Relaxed structures from a DFT study of the reaction H2* → 2 H* on Si-terminated PtSi(011) (axes b < a < c) precovered with 6.3 Cl per nm²

They can include metastable forms and reference structures, such as a clean host or a free molecule. Learned potentials proposed many of the starting structures, and made any amorphous part.

A slab (Cl10Pt48Si48), relaxed in rev-vdW-DF2 with the first 48 atoms held:
106
Lattice="13.2958 0 0 -5.9615 11.8844 0 0 0 25" pbc="T T F"
Si 6.135 1.099 6
Si 12.101 1.52 6
Si 1.321 4.07 6
Si 7.286 4.491 6
Si -3.494 7.041 6
Si 2.472 7.462 6
Si 4.988 10.012 6
Si -2.342 10.433 6
Pt 3.877 0.831 6.859
Pt 8.06 2.352 6.859
Pt -0.938 3.802 6.859
Pt 3.245 5.323 6.859
Pt 7.544 6.773 6.859
Pt -1.569 8.294 6.859
Pt 2.729 9.744 6.859
Pt 6.912 11.265 6.859
Pt 10.164 0.376 7.21
Pt 1.167 1.826 7.21
Pt 5.35 3.347 7.21
Pt 9.648 4.797 7.21
Pt 0.535 6.318 7.21
Pt 4.834 7.768 7.21
Pt -4.279 9.289 7.21
Pt 0.019 10.739 7.21
Si 7.906 0.108 8.069
Si 10.422 2.658 8.069
Si 3.091 3.079 8.069
Si 5.607 5.629 8.069
Si -1.723 6.051 8.069
Si 0.793 8.601 8.069
Si 6.758 9.022 8.069
Si -4.021 11.572 8.069
Si 4.608 0.151 9.099
Si 7.124 2.701 9.099
Si -0.206 3.122 9.099
Si 2.31 5.672 9.099
Si 8.275 6.093 9.099
Si -2.505 8.643 9.099
Si 3.461 9.065 9.099
Si 5.977 11.615 9.099
Pt 0.567 0.984 9.958
Pt 4.866 2.433 9.958
Pt 9.049 3.955 9.958
Pt 0.051 5.405 9.958
Pt 4.234 6.926 9.958
Pt 8.533 8.376 9.958
Pt -0.58 9.897 9.958
Pt 3.719 11.347 9.958
Pt 6.943 0.469 10.299
Pt 11.179 1.953 10.264
Pt 2.125 3.439 10.27
Pt 6.372 4.945 10.284
Pt -2.674 6.414 10.278
Pt 1.538 7.913 10.264
Pt 5.802 9.383 10.261
Pt -3.28 10.869 10.3
Si 2.852 1.3 11.083
Si 8.936 1.656 11.089
Si -1.953 4.263 11.081
Si 4.125 4.62 11.077
Si 6.553 7.244 11.133
Si -0.708 7.617 11.121
Si 1.699 10.206 11.103
Si 7.777 10.551 11.101
Si 3.168 7.121 12.235
Si 9.223 7.561 12.235
Si -1.609 10.136 12.229
Si -0.459 1.218 12.299
Si 5.538 1.641 12.283
Si 8.034 4.215 12.295
Si 0.716 4.535 12.277
Si 4.385 10.547 12.263
Pt 0.834 6.818 12.893
Pt 5.133 8.264 12.894
Pt 10.488 0.978 13.04
Pt 1.554 2.368 13.059
Pt 5.711 3.956 13.075
Pt 10.035 5.384 13.057
Pt -3.942 9.826 13.123
Pt 0.359 11.302 13.121
Pt 3.59 0.428 13.164
Pt 7.825 1.923 13.178
Pt -1.252 3.391 13.174
Pt 3.026 4.841 13.163
Pt 2.446 9.381 13.164
Pt 6.706 10.845 13.16
Pt 7.287 6.421 13.278
Pt -1.756 7.914 13.272
Si 1.328 0.134 14.116
Si 3.818 2.72 14.113
Si 9.779 3.149 14.112
Si -1.009 5.722 14.102
Si 4.989 6.121 14.094
Si 2.633 11.654 14.104
Si 7.976 8.404 14.514
Si -0.266 9.417 14.498
Cl 1.4 8.487 15.537
Cl 6.393 9.494 15.529
Cl 1.025 0.401 16.14
Cl 4.2 2.449 16.122
Cl 9.378 3.375 16.123
Cl -0.598 5.42 16.104
Cl 4.486 6.368 16.087
Cl -1.324 10.122 16.147
Cl 3.059 11.481 16.12
Cl 9.016 7.713 16.176
